Calculated properties

According to HSE06, As₆Cs₃Pa₂U (C2/m) has a computed bandgap of 1.17 eV.
According to HSE06, Cs2HoLuS4 (P-3m1) (remark: 4f levels left out) has a computed bandgap of 3.04 eV.
At the HSE06 level, C₂O₆RbSm (C2/c) (remark: 4f levels left out) shows a computed bandgap of 6.10 eV.
According to HSE06, CeCl₈K₂ (C2/m) has a computed bandgap of 3.00 eV.
According to HSE06, C10H7N3O5Zn (Cc) has a computed bandgap of 4.66 eV.
According to HSE06, K4ZnF6 (R-3c) has a computed bandgap of 7.30 eV.
At the HSE06 level, Ba₄CaNb₃O₁₂ (Im-3m) shows a computed bandgap of 0.00 eV.
At the r2SCAN level, Ir3Si (I4/mcm) shows a computed bandgap of 0.00 eV.